Ba2CPNIBr in Pm (2 + 2 superlattice) was studied in DFT (PBEsol), where its median energy of the optical transitions equals 6.035 eV.
Within DD-RSH-CAM, trigonal SrPbH2O2ClBr in P3m1, #156 (2 + 2 superlattice) is found to have a median energy of the optical transitions of 10.05 eV.